DFT results

At the r2SCAN+rVV10 level, InZn$_2$NaTe$_4$ (I$\bar{4}$2m) shows a largest eigenvalue of κ$_{lat}$ (r2SCAN, phonon BTE, T = 300 K) of 1.82 W m⁻¹ K⁻¹.
At the TASK level, ordered MgSe$_{0.5}$S$_{0.5}$ (P$\bar{4}$m2) shows a calculated direct–fundamental bandgap difference (TASK) of 0.05 eV.
According to Boltzmann equation in r2SCAN+U, Bi2CdMnO6 (C2/c) has a proportion of κ$_{lat}$ due to intermode phonon tunnelling at 300 K (Boltzmann transport, r²SCAN+U) of 19.87 % and an average phonon linewidth-to-frequency ratio at 300 K from the Boltzmann transport equation with r2SCAN+U of 3.81 %.
According to r2SCAN+rVV10, VNa$_3$O$_4$ (Pmn2$_1$) has a ΔE$_f$ of -2.36 eV/atom. Measurements on VNa3O4 (phase not stated) find a formation enthalpy of -1757.9 kJ/mol (298 K).
At the HSEsol level, wurtzite BeO (P6$_3$mc) (remark: without LO-TO splitting) shows a maximum zone-center phonon frequency (no LO-TO splitting) of 907 1/cm. In experiments on it, the highest zone-centre phonon is 1097 cm⁻¹ (bromellite, Raman).
According to r2SCAN, C15 ZrV2 (Fd-3m) has a ΔE$_f$ of 0.06 eV/atom.
At the r2SCAN+D4 level, Y$_2$SeCl$_2$ (R$\bar{3}$m) shows a shear modulus of 11 GPa and an E-modulus of 28 GPa.
At the r2SCAN level, CuMn$_3$Nd$_2$Ge$_4$ (P$\bar{4}$m2) shows a mass per unit volume of 7.19 g/cc, a decomposition energy (negative if stable) of 13 meV per atom and a DOS at the Fermi level of 0.44 per eV per atom.
At the HSE06, with r2SCAN's spin-orbit correction level, Tl2CeSe3 (P21/m) shows a calculated bandgap of the photodiode absorber of 0.93 eV.
At the PBEsol level, fcc Ga (331) shows a work function Φ of 4.14 eV. Experiment gives Ga (Cmce) a work function of 4.2 eV (metallic).
At the r2SCAN level, the (10-11) surface of AlB2-type HfB2 (P6/mmm) shows a work function Φ of 4.28 eV. Experiment gives HfB2 (P6/mmm) a work function of 3.83 eV.
At the r2SCAN level, Ti$_3$ScN$_4$ (Cmmm) shows a shear modulus of 194 GPa and an E-modulus of 471 GPa.
According to r2SCAN, RhYSi (Pnma) has a bulk modulus of 131 GPa.
According to HSE06, GaLi$_3$SiO$_5$ (Pna2$_1$) has a calculated lowest direct bandgap of 5.88 eV, a calculated E$_g$ (with SOC) of 5.74 eV, a mass per unit volume of 3.24 g/cc and a decomposition energy (negative if stable) of -9 meV per atom.
According to r2SCAN+rVV10, La3Au3Sb4 (I-43d) has a ΔE$_f$ of -1.09 eV/atom.
At the Boltzmann equation in PET-MAD, on a structure that the potential relaxed and DFT didn't level, AlIn$_2$P$_3$ (Pc) (temperature: 300) shows a relative coherence contribution to the lattice thermal conductivity at 300 K (BTE, machine-learned potential) of 0.57 %, a Γ$_{4ph}$/Γ$_{total}$ of heat-carrying modes (300 K, BTE, ML potential) of 8.8 %, a MFP below which phonons contribute 50% of κ$_{lat}$ at 300 K (ML potential, BTE) of 490.5 nm, a 300 K lattice thermal conductivity (LTC) along a from the Peierls–Boltzmann equation using a machine-learned potential of 20.16 W m⁻¹ K⁻¹, a lattice thermal conductivity along the b axis at 300 K from the Boltzmann transport equation with a machine-learning potential of 15.51 W m⁻¹ K⁻¹ and a c-axis κ$_{lat}$ at 300 K from Boltzmann transport with a machine-learned force field of 19.32 W m⁻¹ K⁻¹.
According to HSE06, AlGaMgTe$_4$ (I$\bar{4}$) has a net magnetic moment μ of 0.00 μ_B/atom.
At the HSE06 level, NbTi$_3$La$_3$Ba$_2$O$_{15}$ (P3c1) shows a calculated lowest direct bandgap of 4.51 eV, a mass per unit volume of 6.13 g/cc and a decomposition energy (negative if stable) of 18 meV per atom.
According to r2SCAN+rVV10, the (103) surface of chalcopyrite MgSiP2 (I-42d) has a surface energy per unit area of 1.14 J/m².
At the r2SCAN level, UAlGe2 (P4/mmm) shows a net magnetic moment μ of 0.00 μ_B/atom.
According to r2SCAN, ZrBa$_6$O$_8$ (Fm$\bar{3}$m) (remark: with a line 92% as strong at 284 cm⁻¹) has a strongest IR peak position of 143 1/cm.
At the r2SCAN+rVV10 level, Cu3GaTe4 (I-42m) shows a ΔE$_f$ of -0.19 eV/atom.
According to r2SCAN+U, FeBa$_2$TlO$_5$ (Cmc2$_1$) has a max. atomic moment of 3.69 Bohr magnetons, a magnetisation μ$_{0M}$ of 0.00 T and an energy of the lowest non-ferromagnetic order relative to the ferromagnetic state of -87 meV per magnetic atom.
According to r2SCAN, Fe3Pd8 (I4/mmm) has an energy width of the hyperbolic regime of 0.00 eV, a CIELAB chroma of 3, a CIE 1976 lightness (L*) of 85, a CIELAB a* of 0.00, a b* value of 3 and a minimum plasma energy over polarizations of 4.96 eV.
At the r2SCAN level, Al$_5$Cu (P4/mmm) shows a bulk modulus of 103 GPa.
According to HSE06, on the structure from r2SCAN, of the electrons alone, at long wavelengths, calcite-type ScBO$_3$ has a HSE06 birefringence of 0.082 and a n (HSE06) of 1.843. As measured, it has a refractive index of 1.872 (calcite type, in the basal plane).
According to r2SCAN+rVV10, Cd4TeSe3 (Pmm2) has a volume per atom of 29.8 Å3/atom.
At the HSE06 with spin-orbit coupling level, Ga$_5$As$_3$Se$_3$ (Pmm2) shows a calculated band gap of 1.45 eV. Experimentally, Ga2.5As1.5Se1.5 (alloy, sphalerite, F-43m) has a band gap of 1.6 eV (conductivity and Hall vs temperature).
According to self-consistent phonons (a learned potential corrected by r2SCAN, on DFT's structure as the potential relaxed it when warm), TiPb$_3$O$_5$ (P2$_1$) has a temperature above which the structure is dynamically stable by SCPH with a machine-learning potential corrected to r2SCAN of 0.0 K, an anharmonicity measure σ^A at 300 K without zero-point motion (SCPH, r2SCAN-corrected potential) of 0.28, a SCPH static frequency of the lowest cell-doubling phonon at 300 K with an r2SCAN-corrected MLIP of 19 1/cm, a static frequency of the lowest-lying zone-centre optic mode at 300 K by SCPH with an interatomic potential corrected to the r2SCAN level of 26 1/cm, a lowest optical ω$_{static}$(Γ), if polar (SCPH, 300 K, r2SCAN-corrected MLP) of 26 1/cm and a minimum static SCPH frequency in the supercell at 300 K with a machine-learned potential corrected to r2SCAN of 19 1/cm.
At the r2SCAN level, MgSnO3 (Pnma) shows a volume per atom of 11.0 Å3/atom.
According to r2SCAN, Pb$_2$Te$_3$ (C2/c) (temperature: 600, carriers: holes, doping: 19) has a Fröhlich scattering fraction for holes in the impurity-free crystal at 600 K of 93 %, a hole POP scattering rate at 600 K (undoped crystal) of 135.0 per ps, a hole deformation potential of 1.7 eV and an ε$_∞$ (AMSET input) of 19.5.
According to r2SCANh, Nb$_5$NaRb$_4$O$_{15}$ (Pm) (remark: without LO-TO splitting) has a maximum zone-center phonon frequency (no LO-TO splitting) of 899 1/cm.